lattice diffusion of Ta in fcc Rh; DFT (PBEsol) (remark: the same calculation in r2SCAN missed its lab check); energy of the substitutional Ta above the most stable state of Ta there 0.00 eV; energy of the pair of substitutional Ta and a vacancy on Rh sites above the most stable state of Ta there 1.94 eV
macedonite (TiPbO3), rhenium incorporated on the titanium sublattice; r2SCAN meta-GGA (remark: the spin is unsure); unpaired electrons (charge +3) 0.0; unpaired electrons (charge +2) 1; unpaired electrons (charge +1) 2; unpaired electrons (charge 0) 3; local moment on the Re atom (charge +2, in its PAW sphere) 0.70 μB; local moment on the Re atom (charge +1, in its PAW sphere) 1.44 μB
V_Si(H)_3 defect near the interface of a SiO2 overlayer on Si(001), model 2, 2.7 Å deep in Si, measured from interface 1; HSE06 hybrid DFT (remark: one site in one model; includes a wider rearrangement of the stack; this method missed its lab check); transition level above valence band of Si (+1/0) 0.30 eV
a-In-Ga-O (cation ratio In:Ga = 1:1), In atom (bonded to 6 O; to 5 O without the defect; 2.64 Å from the defect) at interstitial H (charge -1; as a hydroxyl; nearest metals Ga at 2.6 Å, In at 2.6 Å, In at 2.6 Å, Ga at 3.1 Å and In at 3.2 Å); HSE06 on r2SCAN geometries (remark: such values missed their lab check, which had only other elements; a learned potential made the glass; it may ionize in a larger cell; metals trap two of the electrons, and in HSE06 such forms are almost never as stable as charge +1; includes a lasting rearrangement of the glass); quadrupole coupling C_Q of ¹¹⁵In 124 MHz
HO2⁻ oxidation of the Si–C bond of the low-k organosilicate model cluster Si(OSiH3)2(OH)–CH3 in water, multistep oxidation in 1 M etchant with 3 extra explicit solvent waters; r2SCAN-D4/SMD//B3LYP-D4 (remark: this method missed its lab check); Gibbs energy barrier at 25 °C (largest rise from the reactants or any minimum reached first) 77.3 kJ/mol; log10 of the Eyring rate per bond in s⁻¹ (25 °C, 1 mol/L of etchant) -0.7
TaN (#225), freestanding 0.22-nm-thick (100)-oriented thin film, 1 monolayer; r2SCAN meta-GGA (remark: not checked against measurements; magnetic here, unlike the bulk, perhaps spuriously); excess energy over the bulk crystal (0 K) 0.959 eV/atom; excess energy per nominal surface area (0 K) 1.59 J/m²
HfF4(-111), reaction Hf(NMe2)2* + F* + Ga(NMe2)3(g) → Hf(NMe2)3* + GaF(NMe2)2(g) at a top Hf atom (originally bonded to 6 F), 1.78 nm² supercell; HSE06-D3(BJ)//r2SCAN+rVV10 (remark: not checked against measurements; a state may be metastable); reaction energy of the ligand's uptake 0.45 eV
Al3O3N (amorphous), one Ne atom, at one cell's bottleneck, in a ring of 5 Al, 1 N and 4 O atoms, centred 1.61 Å from the nearest atom of the undisturbed glass, closest contact Ne to O 2.12 Å; r2SCAN on r2SCAN+rVV10 geometries (remark: not checked against measurements; a learned potential made the glass); barrier to permeation (highest point of the easiest path through the glass, relative to the free gas) 3.10 eV; barrier to diffusion (highest point of the easiest path through the glass, relative to the lowest site) 2.87 eV
zinc blende InP (#216), defect pair of beryllium incorporated on the indium sublattice and magnesium incorporated on the indium sublattice, charge 0, Cs symmetry, local vibrational mode: the 9th highest of 11 found about its light atoms, mostly of atoms other than the defect's Be and Mg, in a phonon gap; r2SCAN meta-GGA (remark: the defect has a further local mode, which wasn't calculated; further local modes may be missing); share of the mode's kinetic energy (on a P 2.24 Å from the defect's Be) 0.28; share of the mode's kinetic energy (on a P 2.21 Å from the defect's Be) 0.27; share of the mode's kinetic energy (on the defect's Be) 0.06; share of the mode's kinetic energy (on a P 2.19 Å from the defect's Be, the higher in share of 2 such) 0.04; share of the mode's kinetic energy (on a P 2.19 Å from the defect's Be, the lower in share of 2 such) 0.03
gas-phase ligand-exchange reaction TaH3Br2 + AlH3 → TaH4Br + AlH2Br; collision-limit rate theory on r2SCAN-D4//ωB97X-D3(BJ) (remark: not checked against measurements; no saddle was found, and the real rate may be far lower; the pair may be trapped as a complex); log10 of an upper bound on the rate constant in cm³ molecule⁻¹ s⁻¹ (100 °C, high-pressure limit) -15.1; log10 of an upper bound on the rate constant in cm³ molecule⁻¹ s⁻¹ (200 °C, high-pressure limit) -13.7; log10 of an upper bound on the rate constant in cm³ molecule⁻¹ s⁻¹ (300 °C, high-pressure limit) -12.7; log10 of an upper bound on the rate constant in cm³ molecule⁻¹ s⁻¹ (400 °C, high-pressure limit) -12.0
bare (10-10) face of GaN, surface Ga atom (bonded to 3 N, and to As of the adsorbate; 0.1 Å below the adsorbate-free surface's top heavy atom) beside intact adsorbed AsH3, adsorbed at an areal density of 1.01/nm²; PBEsol ΔSCF on r2SCAN+rVV10 geometries (remark: its lab check passed, but had no case like this); core-level Ga 2p3/2 binding-energy shift (relative to the substrate's own line) 0.39 eV
BAs (F-43m), in biaxial tension in (100), equal strains in the plane, free along its normal; DFT (PBEsol); mean in-plane true stress (at 24% biaxial strain) 28.0 GPa; mean in-plane true stress (at 26% biaxial strain) 12.5 GPa